Relaxed structures from a DFT study of these cases:
- bis(ethylcyclopentadienyl)ruthenium adsorbed on a full inhibitor layer of aniline (bound by aniline → C6H6N* + ½ H2; 2.4 per nm²) on bare Ta(110)
- the reaction Ru(EtCp)2 → C14H17Ru* + H* (by C-H scission; Ru(EtCp)2 = bis(ethylcyclopentadienyl)ruthenium) at a full inhibitor layer of aniline (bound by aniline → C6H6N* + ½ H2; 2.4 per nm²) on bare Ta(110)
- the reaction [C6H5N]H* + Ru(EtCp)2 → [C6H5N]Ru(EtCp)* + EtCpH (Ru(EtCp)2 = bis(ethylcyclopentadienyl)ruthenium) at a full inhibitor layer of aniline (bound by aniline → C6H6N* + ½ H2; 2.4 per nm²) on bare Ta(110)
- the reaction Ru(EtCp)2 → Ru(EtCp)* + EtCp* (Ru(EtCp)2 = bis(ethylcyclopentadienyl)ruthenium) at a full inhibitor layer of aniline (bound by aniline → C6H6N* + ½ H2; 2.4 per nm²) on bare Ta(110)
- bis(ethylcyclopentadienyl)ruthenium adsorbed on a full inhibitor layer of aniline (bound by aniline → C6H6N* + ½ H2; 2.4 per nm²), less one molecule per cell, on bare Ta(110)

They can include metastable forms and reference structures, such as a clean host or a free molecule. Learned potentials proposed many of the starting structures, and made any amorphous part.

A slab (C32H36N3RuTa64), relaxed in r2SCAN+rVV10 with the first 32 atoms held:
136
Lattice="11.4097 0 0 -3.8032 10.7572 0 0 0 30" pbc="T T F"
Ta 0.951 1.345 6
Ta 3.803 1.345 6
Ta 6.656 1.345 6
Ta 9.508 1.345 6
Ta 0 4.034 6
Ta 2.852 4.034 6
Ta 5.705 4.034 6
Ta 8.557 4.034 6
Ta -0.951 6.723 6
Ta 1.902 6.723 6
Ta 4.754 6.723 6
Ta 7.606 6.723 6
Ta -1.902 9.412 6
Ta 0.951 9.412 6
Ta 3.803 9.412 6
Ta 6.656 9.412 6
Ta 0 0 8.329
Ta 2.852 0 8.329
Ta 5.705 0 8.329
Ta 8.557 0 8.329
Ta -0.951 2.689 8.329
Ta 1.902 2.689 8.329
Ta 4.754 2.689 8.329
Ta 7.606 2.689 8.329
Ta -1.902 5.379 8.329
Ta 0.951 5.379 8.329
Ta 3.803 5.379 8.329
Ta 6.656 5.379 8.329
Ta -2.852 8.068 8.329
Ta 0 8.068 8.329
Ta 2.852 8.068 8.329
Ta 5.705 8.068 8.329
Ta 3.797 1.307 10.623
Ta 6.623 1.296 10.63
Ta 0.963 1.389 10.585
Ta 2.88 4.028 10.614
Ta 5.727 3.989 10.65
Ta -0.001 4.055 10.629
Ta 8.58 4.082 10.638
Ta 1.889 6.662 10.582
Ta 4.77 6.694 10.65
Ta -0.946 6.752 10.632
Ta 3.818 9.435 10.645
Ta 9.499 1.376 10.669
Ta 7.621 6.736 10.672
Ta -1.903 9.427 10.672
Ta 0.935 9.37 10.667
Ta 6.646 9.4 10.655
Ta 11.342 0.147 12.829
Ta 2.922 7.915 12.765
Ta 4.758 2.582 12.915
Ta 7.57 2.627 12.909
Ta 1.939 2.69 12.879
Ta 3.849 5.237 12.945
Ta 0.996 5.381 12.929
Ta -1.836 5.492 12.95
Ta -0.92 2.822 13.017
Ta 6.717 5.322 13.034
Ta 5.69 8.064 12.974
Ta -2.843 8.199 13.035
Ta 1.867 10.578 12.995
Ta 4.738 10.754 13.042
Ta -0.996 10.733 13.142
Ta -0.002 8.023 13.176
N 9.597 4.147 14.607
N 7.073 8.268 14.65
C 1.396 1.223 14.725
C 8.158 4.11 14.744
C 2.755 6.695 14.694
N 3.28 10.476 14.659
C -0.093 1.234 14.795
C 6.094 2.797 14.806
C 5.387 4.148 14.806
C 3.498 8.003 14.836
C 2.637 9.211 14.766
C 7.7 9.533 14.792
C 1.258 6.731 14.854
C 6.834 10.709 14.908
H 1.805 2.214 15.032
C 7.557 2.782 15.055
C -2.273 9.561 15.141
H 4.355 4.117 15.179
C 1.25 9.176 15.226
C 2.176 0.1 15.26
H -0.566 2.11 15.258
C 6.105 5.3 15.336
C 7.5 5.289 15.281
H 0.824 5.796 15.254
H 3.242 5.886 15.252
H 5.564 2.007 15.354
C 0.6 7.916 15.365
H 5.866 10.613 15.407
H 6.938 0.334 15.458
H -1.321 4.358 15.474
H 7.188 7.664 15.459
H 4.348 8.042 15.517
H 8.113 6.064 15.731
H -1.899 8.756 15.767
H 0.857 10.029 15.77
H 7.966 2.241 15.91
H 5.557 6.08 15.852
H -0.24 7.81 16.04
H 2.869 0.275 16.074
H 1.649 4.13 16.171
H 3.6 2.314 16.501
C 2.24 4.002 17.068
C 3.274 3.031 17.243
H 0.789 0.165 17.483
H 10.396 2.143 17.707
H 6.412 3.317 17.656
H -1.383 9.273 18.122
H -0.21 10.588 18.154
C 2.139 4.757 18.277
C 0.641 0.781 18.358
C -0.313 1.838 18.471
H 1.451 5.568 18.462
C 3.822 3.177 18.556
H 5.058 1.452 18.683
Ru 1.695 2.662 18.693
C 6.314 3.208 18.739
C -0.683 9.814 18.762
C 5.021 2.465 19.092
H 7.19 2.672 19.111
H 0.089 9.112 19.083
C 3.11 4.246 19.192
H 6.316 4.21 19.173
C 1.37 0.693 19.589
C -0.182 2.415 19.771
C -1.393 10.437 19.956
H 4.933 2.362 20.178
H -0.76 3.237 20.164
H 3.288 4.604 20.195
C 0.855 1.71 20.457
H -1.87 9.643 20.545
H 3.141 0.152 20.62
H 1.196 1.904 21.464

A slab (C32H36N3RuTa64), relaxed in r2SCAN+rVV10 with the first 32 atoms held:
136
Lattice="11.4097 0 0 -3.8032 10.7572 0 0 0 30" pbc="T T F"
Ta 0.951 1.345 6
Ta 3.803 1.345 6
Ta 6.656 1.345 6
Ta 9.508 1.345 6
Ta 0 4.034 6
Ta 2.852 4.034 6
Ta 5.705 4.034 6
Ta 8.557 4.034 6
Ta -0.951 6.723 6
Ta 1.902 6.723 6
Ta 4.754 6.723 6
Ta 7.606 6.723 6
Ta -1.902 9.412 6
Ta 0.951 9.412 6
Ta 3.803 9.412 6
Ta 6.656 9.412 6
Ta 0 0 8.329
Ta 2.852 0 8.329
Ta 5.705 0 8.329
Ta 8.557 0 8.329
Ta -0.951 2.689 8.329
Ta 1.902 2.689 8.329
Ta 4.754 2.689 8.329
Ta 7.606 2.689 8.329
Ta -1.902 5.379 8.329
Ta 0.951 5.379 8.329
Ta 3.803 5.379 8.329
Ta 6.656 5.379 8.329
Ta -2.852 8.068 8.329
Ta 0 8.068 8.329
Ta 2.852 8.068 8.329
Ta 5.705 8.068 8.329
Ta 3.797 1.304 10.626
Ta 6.624 1.298 10.631
Ta 0.966 1.393 10.585
Ta 2.878 4.026 10.616
Ta 5.725 3.99 10.648
Ta -0.002 4.057 10.628
Ta 8.58 4.084 10.638
Ta 1.889 6.664 10.582
Ta -0.946 6.755 10.631
Ta 3.817 9.437 10.647
Ta 9.498 1.376 10.668
Ta 4.77 6.695 10.65
Ta 7.621 6.738 10.672
Ta -1.901 9.43 10.675
Ta 0.936 9.37 10.666
Ta 6.645 9.399 10.653
Ta 11.342 0.144 12.813
Ta 2.923 7.916 12.769
Ta 4.758 2.581 12.912
Ta 7.573 2.634 12.912
Ta 1.938 2.691 12.887
Ta 3.844 5.238 12.944
Ta 0.99 5.381 12.927
Ta -1.834 5.499 12.948
Ta 8.544 0 13.045
Ta -0.922 2.825 13.01
Ta 6.716 5.33 13.03
Ta 5.691 8.066 12.975
Ta -2.845 8.206 13.038
Ta 1.866 10.582 12.995
Ta -0.001 8.026 13.17
Ta -0.992 10.741 13.157
N 9.594 4.149 14.6
C 8.157 4.121 14.743
C 2.763 6.705 14.699
N 7.071 8.285 14.652
N 3.277 10.486 14.66
C 1.41 1.241 14.751
C -0.079 1.255 14.764
C 6.085 2.831 14.79
C 5.389 4.187 14.789
C 1.264 6.737 14.845
C 3.498 8.015 14.842
C 2.635 9.219 14.768
C 7.698 9.55 14.791
C 6.828 10.732 14.881
H 1.816 2.229 15.065
C 7.541 2.799 15.059
H -0.561 2.136 15.209
H 4.354 4.162 15.155
H 0.831 5.797 15.239
C 1.244 9.181 15.218
C -2.289 9.581 15.17
C 2.168 0.111 15.29
H 5.537 2.041 15.317
C 6.113 5.33 15.331
C 7.508 5.308 15.276
H 3.244 5.897 15.263
C 0.597 7.918 15.356
H 5.871 10.65 15.405
H 6.937 0.344 15.459
H -1.321 4.361 15.464
H 7.187 7.685 15.464
H 4.352 8.059 15.517
H 8.127 6.083 15.718
H 5.569 6.116 15.841
H -1.917 8.767 15.787
H 0.846 10.029 15.764
H 7.932 2.26 15.924
H -0.241 7.807 16.032
H 2.871 0.276 16.101
H 1.614 4.165 16.279
H 3.567 2.337 16.37
H 10.103 2.158 17.13
C 2.291 4.018 17.109
H 5.396 1.036 17.169
C 3.33 3.038 17.157
H 0.565 0.372 17.545
H 9.009 4.347 17.637
H -0.627 4.506 17.702
C 10.054 2.521 18.16
C 9.912 4.038 18.17
C 5.367 1.026 18.261
C 2.336 4.765 18.323
C 4.029 3.174 18.397
C 0.66 0.903 18.482
H 6.136 3.02 18.477
H 4.506 0.426 18.562
H 6.276 0.531 18.609
H 9.149 2.073 18.593
H 1.692 5.589 18.588
C 5.264 2.441 18.814
Ru 1.922 2.666 18.774
C -0.165 1.995 18.899
C 3.402 4.241 19.116
H -1.565 4.428 19.188
C 1.608 0.631 19.514
H -1.455 10.603 19.507
H 5.313 2.421 19.906
H 3.706 4.601 20.087
C 0.288 2.397 20.197
C 1.379 1.557 20.575
H -0.136 3.186 20.799
H 1.919 1.603 21.508

A slab (C32H36N3RuTa64), relaxed in r2SCAN+rVV10 with the first 32 atoms held:
136
Lattice="11.4097 0 0 -3.8032 10.7572 0 0 0 30" pbc="T T F"
Ta 0.951 1.345 6
Ta 3.803 1.345 6
Ta 6.656 1.345 6
Ta 9.508 1.345 6
Ta 0 4.034 6
Ta 2.852 4.034 6
Ta 5.705 4.034 6
Ta 8.557 4.034 6
Ta -0.951 6.723 6
Ta 1.902 6.723 6
Ta 4.754 6.723 6
Ta 7.606 6.723 6
Ta -1.902 9.412 6
Ta 0.951 9.412 6
Ta 3.803 9.412 6
Ta 6.656 9.412 6
Ta 0 0 8.329
Ta 2.852 0 8.329
Ta 5.705 0 8.329
Ta 8.557 0 8.329
Ta -0.951 2.689 8.329
Ta 1.902 2.689 8.329
Ta 4.754 2.689 8.329
Ta 7.606 2.689 8.329
Ta -1.902 5.379 8.329
Ta 0.951 5.379 8.329
Ta 3.803 5.379 8.329
Ta 6.656 5.379 8.329
Ta -2.852 8.068 8.329
Ta 0 8.068 8.329
Ta 2.852 8.068 8.329
Ta 5.705 8.068 8.329
Ta 6.617 1.302 10.618
Ta 0.983 1.395 10.614
Ta 5.719 3.988 10.645
Ta 8.59 4.067 10.637
Ta -0.943 6.745 10.633
Ta 1.889 6.665 10.562
Ta 4.764 6.688 10.619
Ta 7.618 6.724 10.646
Ta 6.653 9.404 10.613
Ta 3.819 9.452 10.621
Ta 3.796 1.322 10.655
Ta 9.513 1.376 10.667
Ta 2.872 4.015 10.682
Ta -0.001 4.051 10.66
Ta -1.911 9.427 10.677
Ta 0.921 9.386 10.65
Ta 2.893 7.958 12.727
Ta 11.367 0.107 12.843
Ta 4.775 2.601 12.946
Ta 7.573 2.613 12.887
Ta 3.894 5.303 12.938
Ta 0.999 5.432 12.919
Ta -1.861 5.46 12.944
Ta 5.646 8.052 12.895
Ta 8.526 0.009 13.028
Ta -0.903 2.778 13.048
Ta 6.731 5.323 13.019
Ta -2.873 8.127 12.998
Ta 1.86 10.592 12.982
Ta -0.032 8.039 13.15
Ta -1.019 10.731 13.165
Ta 2 2.725 13.28
H 0.567 3.79 14.02
N 9.645 4.127 14.611
C 2.696 6.718 14.636
N 6.965 8.107 14.57
N 3.263 10.496 14.644
C 1.222 0.951 14.671
C 2.613 9.234 14.741
C 7.586 9.357 14.745
C -0.25 1.028 14.838
C 6.145 2.808 14.794
C 8.217 4.1 14.751
C 5.455 4.165 14.794
C 1.2 6.768 14.828
C 3.457 8.014 14.802
C 6.694 10.514 14.877
C 7.605 2.78 15.031
H 1.607 1.95 15.097
C -2.399 9.332 15.12
H 4.429 4.152 15.169
H 0.736 5.861 15.24
H 3.201 5.908 15.178
C 1.224 9.217 15.192
H 10.729 1.912 15.319
C 6.176 5.303 15.332
C 7.568 5.285 15.278
C 0.557 7.966 15.334
H 5.7 10.371 15.312
C -1.759 10.624 15.256
H 6.925 0.348 15.448
H 5.621 2.031 15.352
H 7.072 7.493 15.367
H -1.255 4.35 15.465
H 4.294 8.022 15.499
C 2.643 3.195 15.734
H 8.189 6.055 15.727
H 0.837 10.07 15.74
H 5.624 6.084 15.841
H -2.078 8.523 15.774
H 8.018 2.206 15.862
H -0.275 7.878 16.019
H 2.601 0.068 16.161
H 3.945 1.427 16.185
H 1.727 5.136 16.447
C 3.553 2.378 16.512
C 2.411 4.324 16.612
H 10.315 2.314 17.305
H 0.394 0.071 17.452
H 6.689 3.232 17.521
C 3.951 3.017 17.731
Ru 1.82 2.626 17.806
C 3.231 4.248 17.785
C -0.314 2.113 18.024
C 0.463 0.918 18.119
H -0.258 10.428 18.099
H -1.637 9.33 18.163
H 5.165 1.478 18.548
C 6.307 3.319 18.539
H 3.282 4.981 18.578
C 4.992 2.549 18.698
H 6.156 4.381 18.74
C -0.891 9.846 18.772
C 0.083 2.986 19.079
C 1.34 1.035 19.244
H 7.068 2.946 19.228
H -0.323 3.966 19.282
H -0.27 9.087 19.253
H 4.624 2.665 19.722
C 1.103 2.322 19.827
C -1.545 10.752 19.806
H 3.031 0.496 20.397
H -2.115 10.137 20.514
H 1.612 2.715 20.695

A slab (C32H36N3RuTa64), relaxed in r2SCAN+rVV10 with the first 32 atoms held:
136
Lattice="11.4097 0 0 -3.8032 10.7572 0 0 0 30" pbc="T T F"
Ta 0.951 1.345 6
Ta 3.803 1.345 6
Ta 6.656 1.345 6
Ta 9.508 1.345 6
Ta 0 4.034 6
Ta 2.852 4.034 6
Ta 5.705 4.034 6
Ta 8.557 4.034 6
Ta -0.951 6.723 6
Ta 1.902 6.723 6
Ta 4.754 6.723 6
Ta 7.606 6.723 6
Ta -1.902 9.412 6
Ta 0.951 9.412 6
Ta 3.803 9.412 6
Ta 6.656 9.412 6
Ta 0 0 8.329
Ta 2.852 0 8.329
Ta 5.705 0 8.329
Ta 8.557 0 8.329
Ta -0.951 2.689 8.329
Ta 1.902 2.689 8.329
Ta 4.754 2.689 8.329
Ta 7.606 2.689 8.329
Ta -1.902 5.379 8.329
Ta 0.951 5.379 8.329
Ta 3.803 5.379 8.329
Ta 6.656 5.379 8.329
Ta -2.852 8.068 8.329
Ta 0 8.068 8.329
Ta 2.852 8.068 8.329
Ta 5.705 8.068 8.329
Ta 6.617 1.303 10.619
Ta 0.982 1.393 10.614
Ta 5.72 3.988 10.646
Ta 8.591 4.068 10.637
Ta -0.942 6.746 10.632
Ta 1.888 6.664 10.561
Ta 4.764 6.689 10.618
Ta 7.619 6.724 10.645
Ta 6.654 9.405 10.613
Ta 3.818 9.453 10.62
Ta 3.796 1.321 10.657
Ta 9.513 1.376 10.668
Ta 2.873 4.015 10.681
Ta -0.001 4.051 10.66
Ta -1.911 9.427 10.678
Ta 0.92 9.386 10.65
Ta 2.891 7.961 12.723
Ta 11.364 0.108 12.847
Ta 4.776 2.603 12.945
Ta 7.574 2.616 12.89
Ta 3.895 5.304 12.934
Ta 1 5.431 12.919
Ta -1.858 5.462 12.942
Ta 5.642 8.055 12.894
Ta 8.521 0.011 13.029
Ta -0.903 2.78 13.048
Ta 6.733 5.326 13.019
Ta 8.534 8.127 12.996
Ta 1.855 10.594 12.981
Ta -0.032 8.035 13.155
Ta -1.023 10.728 13.167
Ta 1.997 2.725 13.278
H 0.563 3.788 14.018
N 9.647 4.13 14.61
C 2.699 6.72 14.629
N 6.961 8.105 14.568
N 3.258 10.498 14.644
C 1.217 0.948 14.677
C 8.218 4.106 14.748
C 2.611 9.234 14.739
C 7.583 9.354 14.743
C -0.255 1.024 14.846
C 6.147 2.817 14.792
C 5.459 4.174 14.787
C 1.204 6.761 14.834
C 3.459 8.017 14.796
C 6.69 10.51 14.881
C 7.605 2.787 15.036
H 1.599 1.948 15.097
C -2.402 9.328 15.117
H 4.432 4.166 15.156
H 3.213 5.911 15.164
C 1.225 9.211 15.197
H 10.721 1.906 15.327
C 6.181 5.308 15.335
C 7.572 5.291 15.279
H 0.751 5.853 15.255
C 0.562 7.959 15.34
H 5.696 10.365 15.315
C -1.762 10.619 15.258
H 6.919 0.35 15.449
H 5.624 2.041 15.35
H 7.069 7.491 15.365
H -1.254 4.36 15.462
H 4.293 8.025 15.496
C 2.654 3.198 15.701
H 8.194 6.06 15.728
H 0.836 10.064 15.745
H 5.627 6.091 15.841
H -2.081 8.519 15.771
H 8.01 2.223 15.879
H -0.272 7.87 16.023
H 3.927 1.399 16.078
H 2.592 0.057 16.168
C 3.572 2.353 16.435
H 1.811 5.151 16.469
C 2.485 4.324 16.597
H 10.398 2.377 17.335
H 0.428 0.106 17.472
C 4.053 2.978 17.628
C 3.361 4.223 17.728
Ru 1.906 2.632 17.804
C -0.231 2.163 18.049
H 6.114 2.739 18.016
C 0.522 0.951 18.138
H -0.256 10.366 18.075
H -1.665 9.311 18.182
H 5.13 1.371 18.495
C 5.161 2.466 18.491
H 3.464 4.954 18.517
C -0.89 9.81 18.769
C 0.19 3.026 19.102
H -0.282 9.037 19.244
C 1.412 1.051 19.254
H -0.195 4.012 19.311
C 1.204 2.342 19.839
C -1.495 10.745 19.808
C 5.143 2.993 19.92
H 5.262 4.078 19.94
H 3.108 0.468 20.38
H 4.196 2.753 20.406
H 5.954 2.56 20.507
H -2.069 10.152 20.532
H 1.719 2.723 20.708

A slab (C26H30N2RuTa64), relaxed in r2SCAN+rVV10 with the first 32 atoms held:
123
Lattice="11.4097 0 0 -3.8032 10.7572 0 0 0 27.5" pbc="T T F"
Ta 0.951 1.345 6
Ta 3.803 1.345 6
Ta 6.656 1.345 6
Ta 9.508 1.345 6
Ta 0 4.034 6
Ta 2.852 4.034 6
Ta 5.705 4.034 6
Ta 8.557 4.034 6
Ta -0.951 6.723 6
Ta 1.902 6.723 6
Ta 4.754 6.723 6
Ta 7.606 6.723 6
Ta -1.902 9.412 6
Ta 0.951 9.412 6
Ta 3.803 9.412 6
Ta 6.656 9.412 6
Ta 0 0 8.329
Ta 2.852 0 8.329
Ta 5.705 0 8.329
Ta 8.557 0 8.329
Ta -0.951 2.689 8.329
Ta 1.902 2.689 8.329
Ta 4.754 2.689 8.329
Ta 7.606 2.689 8.329
Ta -1.902 5.379 8.329
Ta 0.951 5.379 8.329
Ta 3.803 5.379 8.329
Ta 6.656 5.379 8.329
Ta -2.852 8.068 8.329
Ta 0 8.068 8.329
Ta 2.852 8.068 8.329
Ta 5.705 8.068 8.329
Ta 3.811 1.303 10.637
Ta 0.978 1.411 10.578
Ta 9.506 1.378 10.649
Ta 2.867 4.001 10.626
Ta -0.008 4.056 10.641
Ta 8.534 4.057 10.633
Ta 1.875 6.654 10.58
Ta -0.953 6.758 10.647
Ta 3.815 9.444 10.643
Ta 6.644 9.388 10.639
Ta 6.651 1.351 10.703
Ta 5.715 3.994 10.652
Ta 4.762 6.679 10.653
Ta 7.614 6.752 10.654
Ta -1.897 9.437 10.664
Ta 0.947 9.382 10.651
Ta 11.35 0.141 12.74
Ta 2.938 7.899 12.741
Ta 1.91 2.691 12.93
Ta -1.88 5.527 12.861
Ta 8.569 0.025 12.978
Ta 4.755 2.558 12.981
Ta -1.004 2.852 12.977
Ta 3.82 5.194 12.952
Ta 0.969 5.385 12.962
Ta 6.645 5.352 12.973
Ta 5.721 8.042 12.986
Ta -2.829 8.249 13.029
Ta 1.864 10.572 12.98
Ta 7.61 2.732 13.054
Ta 2.82 0.022 13.165
Ta 0.028 8.08 13.163
C 5.322 4.287 14.637
N 3.344 10.5 14.592
C 0.029 1.351 14.653
C 2.765 6.735 14.688
N 7.123 8.334 14.666
C 2.697 9.239 14.72
C 10.693 0.06 14.794
C 1.514 1.333 14.826
Ru 8.631 4.355 14.792
C 3.533 8.023 14.807
C 7.747 9.611 14.767
C 1.27 6.784 14.853
C 5.754 2.832 14.96
H 4.924 2.071 15.052
H -0.521 2.194 15.115
H 1.935 2.288 15.206
H 4.43 4.559 15.229
H 3.239 5.923 15.244
C 1.299 9.241 15.153
C -2.267 9.651 15.21
C 2.193 0.16 15.341
C 6.52 5.041 15.269
H 0.837 5.871 15.306
C 0.63 7.991 15.333
H 9.796 0.042 15.417
H 6.967 0.37 15.368
H 7.35 7.722 15.449
H 6.33 6.089 15.508
H 4.403 8.047 15.465
H 0.937 10.086 15.726
H -0.27 4.063 15.846
H -1.897 8.813 15.793
H -1.391 6.494 15.919
H 2.991 0.279 16.064
C 6.627 2.886 16.118
H -0.149 7.916 16.078
C 7.043 4.201 16.326
C -1.121 4.336 16.46
C -1.541 5.702 16.637
H 7.511 1.016 16.814
H 4.953 0.827 17.029
H 10.041 1.57 17.209
C 6.881 1.842 17.164
H 7.508 4.549 17.239
H 1.017 2.411 17.376
C 9.986 3.65 17.695
C 5.59 1.3 17.779
H 7.484 2.323 17.938
C 9.31 5.826 17.908
C 10.357 2.239 18.017
C 0.453 2.06 18.242
H 5.012 2.109 18.23
H 8.864 6.721 18.324
H 0.709 1.01 18.404
H 5.804 0.557 18.548
C 9.392 4.565 18.556
H 9.819 1.918 18.915
H 0.78 2.637 19.109
H 9.031 4.343 19.553

A slab (C26H30N2RuTa64), relaxed in r2SCAN+rVV10 with the first 32 atoms held:
123
Lattice="11.4097 0 0 -3.8032 10.7572 0 0 0 27.5" pbc="T T F"
Ta 0.951 1.345 6
Ta 3.803 1.345 6
Ta 6.656 1.345 6
Ta 9.508 1.345 6
Ta 0 4.034 6
Ta 2.852 4.034 6
Ta 5.705 4.034 6
Ta 8.557 4.034 6
Ta -0.951 6.723 6
Ta 1.902 6.723 6
Ta 4.754 6.723 6
Ta 7.606 6.723 6
Ta -1.902 9.412 6
Ta 0.951 9.412 6
Ta 3.803 9.412 6
Ta 6.656 9.412 6
Ta 0 0 8.329
Ta 2.852 0 8.329
Ta 5.705 0 8.329
Ta 8.557 0 8.329
Ta -0.951 2.689 8.329
Ta 1.902 2.689 8.329
Ta 4.754 2.689 8.329
Ta 7.606 2.689 8.329
Ta -1.902 5.379 8.329
Ta 0.951 5.379 8.329
Ta 3.803 5.379 8.329
Ta 6.656 5.379 8.329
Ta -2.852 8.068 8.329
Ta 0 8.068 8.329
Ta 2.852 8.068 8.329
Ta 5.705 8.068 8.329
Ta 3.81 1.309 10.629
Ta 0.968 1.405 10.595
Ta 2.853 4 10.614
Ta -0.026 4.059 10.63
Ta 8.526 4.057 10.613
Ta 1.882 6.652 10.595
Ta -0.93 6.789 10.611
Ta 6.648 9.39 10.647
Ta 6.657 1.339 10.684
Ta 9.508 1.381 10.653
Ta 5.699 3.991 10.653
Ta 4.763 6.676 10.669
Ta 7.612 6.754 10.67
Ta -1.893 9.449 10.668
Ta 0.954 9.38 10.664
Ta 3.819 9.426 10.651
Ta 11.35 0.123 12.78
Ta -1.906 5.532 12.768
Ta 2.952 7.886 12.79
Ta 4.763 2.564 12.936
Ta 1.924 2.702 12.929
Ta 8.573 0.027 12.957
Ta -0.968 2.823 13.019
Ta 7.633 2.761 13.015
Ta 3.754 5.174 12.954
Ta 6.629 5.346 13.036
Ta 0.882 5.359 12.958
Ta 5.742 8.03 13.011
Ta -2.811 8.245 13.035
Ta 1.877 10.594 12.977
Ta 2.832 0.033 13.164
Ta 0.058 8.102 13.152
C 5.226 4.316 14.631
N 3.358 10.568 14.591
C 0.008 1.304 14.705
N 7.166 8.295 14.68
C 2.735 9.298 14.734
C 1.5 1.311 14.817
C 5.967 2.959 14.759
Ru 9.016 4.259 14.768
C 1.378 6.842 14.806
C 2.882 6.809 14.763
C 7.777 9.572 14.809
C 10.711 0.006 14.854
C 3.596 8.109 14.851
H 5.32 2.114 15.1
H 4.215 4.326 15.095
C 1.325 9.287 15.134
H -0.529 2.154 15.173
H 1.906 2.276 15.191
H 0.959 5.905 15.227
C -2.226 9.631 15.211
C 2.215 0.155 15.333
C 6.171 5.3 15.272
H 3.336 6.009 15.347
C 0.678 8.018 15.304
H 6.997 0.425 15.379
H 7.383 7.643 15.433
H 4.505 8.191 15.449
H 5.993 10.712 15.445
C 7.146 3.179 15.654
H 5.731 6.178 15.739
H 0.953 10.118 15.724
H -1.236 6.505 15.779
H -1.826 8.798 15.78
H 0.001 4.116 15.984
C 7.183 4.561 15.995
H 3.011 0.296 16.055
H -0.054 7.907 16.091
H 8.209 1.376 16.281
C -0.844 4.445 16.577
C -1.382 5.778 16.562
C 7.595 2.179 16.699
H 5.737 1.017 16.944
H 7.616 4.9 16.93
H 8.269 2.721 17.364
C 6.439 1.617 17.531
H 10.426 1.753 17.625
H 1.34 2.693 17.572
C -1.161 3.876 17.849
C -2.022 5.996 17.789
H 5.867 2.431 17.982
H 8.853 6.892 18.077
H 6.82 0.982 18.333
C -0.69 2.541 18.332
C 0.83 2.479 18.514
C 9.518 4.826 18.57
H 1.149 1.489 18.851
H 1.161 3.218 19.246
H 10.228 2.304 19.28
H 9.121 4.682 19.567

A slab (C26H30N2RuTa64), relaxed in r2SCAN+rVV10 with the first 32 atoms held:
123
Lattice="11.4097 0 0 -3.8032 10.7572 0 0 0 27.5" pbc="T T F"
Ta 0.951 1.345 6
Ta 3.803 1.345 6
Ta 6.656 1.345 6
Ta 9.508 1.345 6
Ta 0 4.034 6
Ta 2.852 4.034 6
Ta 5.705 4.034 6
Ta 8.557 4.034 6
Ta -0.951 6.723 6
Ta 1.902 6.723 6
Ta 4.754 6.723 6
Ta 7.606 6.723 6
Ta -1.902 9.412 6
Ta 0.951 9.412 6
Ta 3.803 9.412 6
Ta 6.656 9.412 6
Ta 0 0 8.329
Ta 2.852 0 8.329
Ta 5.705 0 8.329
Ta 8.557 0 8.329
Ta -0.951 2.689 8.329
Ta 1.902 2.689 8.329
Ta 4.754 2.689 8.329
Ta 7.606 2.689 8.329
Ta -1.902 5.379 8.329
Ta 0.951 5.379 8.329
Ta 3.803 5.379 8.329
Ta 6.656 5.379 8.329
Ta -2.852 8.068 8.329
Ta 0 8.068 8.329
Ta 2.852 8.068 8.329
Ta 5.705 8.068 8.329
Ta 3.81 1.304 10.636
Ta 0.98 1.414 10.575
Ta 9.507 1.374 10.641
Ta 2.864 4.002 10.628
Ta 5.712 3.999 10.644
Ta -0.01 4.06 10.642
Ta 8.534 4.055 10.632
Ta 1.872 6.659 10.584
Ta 3.815 9.442 10.642
Ta 6.644 9.383 10.635
Ta 6.648 1.35 10.701
Ta 4.758 6.681 10.652
Ta 7.612 6.747 10.657
Ta -0.955 6.761 10.653
Ta -1.894 9.437 10.662
Ta 0.95 9.388 10.656
Ta 11.354 0.139 12.728
Ta 2.938 7.91 12.75
Ta 1.895 2.693 12.938
Ta -1.895 5.517 12.873
Ta 8.578 0.016 12.973
Ta 4.752 2.56 12.975
Ta 7.616 2.725 13.016
Ta 10.399 2.849 12.967
Ta 3.808 5.208 12.951
Ta 6.639 5.335 12.976
Ta 0.964 5.392 12.964
Ta 5.724 8.039 12.988
Ta -2.826 8.246 13.025
Ta 1.876 10.587 12.994
Ta 2.823 0.028 13.165
Ta 0.027 8.092 13.162
C 0.051 1.362 14.638
C 5.293 4.297 14.641
N 3.376 10.507 14.598
C 2.76 6.747 14.698
N 7.129 8.34 14.664
C 2.711 9.253 14.73
C 10.706 0.069 14.778
C 1.534 1.343 14.841
Ru 8.615 4.313 14.79
C 3.536 8.03 14.815
C 7.757 9.616 14.757
C 1.264 6.806 14.851
C 5.577 2.839 15.026
H 4.705 2.131 15.083
H -0.505 2.197 15.104
H 1.951 2.292 15.237
H 4.403 4.653 15.191
C 1.31 9.264 15.161
C -2.261 9.654 15.208
C 2.203 0.161 15.346
C 6.525 4.973 15.288
H 0.825 5.894 15.301
H 3.219 5.94 15.271
C 0.631 8.015 15.333
H 9.822 0.059 15.419
H 7.05 0.37 15.388
H 6.395 6.029 15.534
H 7.35 7.732 15.451
H 4.41 8.047 15.468
H 0.95 10.111 15.735
H -1.892 8.813 15.786
H -0.285 4.024 15.853
H -1.394 6.459 15.916
H 3.005 0.27 16.066
H -0.151 7.941 16.076
C 6.438 2.828 16.168
C 6.998 4.094 16.342
C -1.143 4.296 16.458
C -1.56 5.665 16.629
H 5.929 0.882 16.878
H 7.632 1.304 17.088
C 6.609 1.7 17.138
H 10.008 1.539 17.19
H 7.515 4.424 17.234
H 0.979 2.332 17.435
C 9.953 3.614 17.692
C 9.284 5.793 17.896
C 10.3 2.197 18.016
C 0.385 1.999 18.289
H 8.843 6.692 18.309
H 0.621 0.947 18.471
C 9.361 4.534 18.549
C 6.333 2.128 18.582
H 5.324 2.533 18.679
H 9.727 1.874 18.892
H 7.04 2.895 18.895
H 0.696 2.581 19.158
H 6.429 1.276 19.256
H 9.001 4.317 19.548
